cubic AlNi<sub>3</sub> (space group Pm-3m, cubic), interstitial I atom (I<sub>i</sub>), I on the Al site with the host atom pushed off it, p(HI) = p(H<sub>2</sub>) = 1 bar, assuming no compound formation | PBEsol on rescaled r²SCAN geometries (remark: not checked against measurements; run without spin, though r2SCAN would give the crystal moments; the lowest interstitial has a host atom off its site, which may take a high barrier to reach; in the undisturbed crystal it would dissolve less, bind to vacancies much more strongly and perhaps move faster; the small cell strains the interstitial, raising its energy) | log10 of the iodine solubility (atoms per host atom) at 100 °C -84.1 | log10 of the iodine solubility (atoms per host atom) at 400 °C -48.4 | log10 of the iodine solubility (atoms per host atom) at 800 °C -31.7
cubic AlRh (space group Pm-3m, cubic), interstitial I atom (I<sub>i</sub>), p(I2) = 1 bar, compound formation neglected | PBEsol on rescaled r²SCAN geometries (remark: not checked against measurements; the small cell strains the interstitial, raising its energy) | log10 of the iodine solubility (atoms per host atom) at 100 °C -160.5 | log10 of the iodine solubility (atoms per host atom) at 400 °C -91.0 | log10 of the iodine solubility (atoms per host atom) at 800 °C -58.7
cubic Al<sub>2</sub>Pt (space group Fm-3m, cubic), interstitial I atom (I<sub>i</sub>), I pushes one Pt aside and takes its lattice position, I2 atmosphere at 1 bar, barring compound formation | r²SCAN (remark: not checked against measurements; the lowest interstitial has a host atom off its site, which may take a high barrier to reach; in the undisturbed crystal it would dissolve less, bind to vacancies much more strongly and perhaps move faster) | log10 of the iodine solubility (atoms per host atom) at 100 °C -35.4 | log10 of the iodine solubility (atoms per host atom) at 400 °C -21.4 | log10 of the iodine solubility (atoms per host atom) at 800 °C -14.9